Ga₅N₄P [I4̄m2], +0.5% biaxial strain in the (001) plane / r2SCAN meta-GGA / lattice strain perpendicular to the (001) planes -0.581 %
Ni7GaAs2 [I4/mmm], -1% biaxial strain in the (001) plane / r2SCAN meta-GGA / lattice strain perpendicular to the (001) planes 1.335 %
AlGa₂As₃ [I4̄m2], +2.4% biaxial strain in the (001) plane / r2SCAN meta-GGA / lattice strain perpendicular to the (001) planes -2.175 %
CaLaSe2 [P4/mmm], -0.75% biaxial strain in the (001) plane / r2SCAN meta-GGA / lattice strain perpendicular to the (001) planes 0.199 %
Ce2CuRuSi2 [P-4m2], +1.5% biaxial strain in the (001) plane / DFT (PBEsol) / lattice strain perpendicular to the (001) planes -1.305 %
D022 Pd₃Nb [I4/mmm], +1.2% biaxial strain in the (001) plane / r2SCAN meta-GGA / lattice strain perpendicular to the (001) planes -1.305 %
chalcopyrite ZnSnAs2 [I-42d], -1.5% biaxial strain in the (001) plane / HSE06 hybrid DFT / lattice strain perpendicular to the (001) planes 1.449 %
ordered Ge₀.₅Si₀.₅O₂ [I4₁md], +1.5% biaxial strain in the (001) plane / r2SCAN meta-GGA / lattice strain perpendicular to the (001) planes -0.786 %
ordered Sc₀.₂Al₀.₄Ga₀.₄N [I4̄m2], -0.5% biaxial strain in the (001) plane / HSE06 hybrid DFT / lattice strain perpendicular to the (001) planes 0.535 %
LaSF [P4/nmm], +0.5% biaxial strain in the (001) plane / DFT (PBEsol) / lattice strain perpendicular to the (001) planes -0.526 %
barium iron tantalate [P4/mmm], -0.8% biaxial strain in the (001) plane / r2SCAN meta-GGA (remark: not the ground state) / lattice strain perpendicular to the (001) planes 0.803 %
ZnPt₆Sb [P4/mmm], -2.4% biaxial strain in the (001) plane / r2SCAN meta-GGA / lattice strain perpendicular to the (001) planes 3.032 %
Ga₅FeTa [P4/mmm], -1.5% biaxial strain in the (001) plane / r2SCAN meta-GGA / lattice strain perpendicular to the (001) planes 1.508 %
Al₂In₄Sb₃As₃ [P4̄m2], -2.4% biaxial strain in the (001) plane / r2SCAN meta-GGA / lattice strain perpendicular to the (001) planes 2.433 %
In₃Pu [P4/mmm], +2.4% biaxial strain in the (001) plane / DFT (PBEsol) (remark: not the ground state) / lattice strain perpendicular to the (001) planes -2.252 %
UFe2Si2 [I4/mmm], +0.75% biaxial strain in the (001) plane / DFT (PBEsol) / lattice strain perpendicular to the (001) planes -0.500 %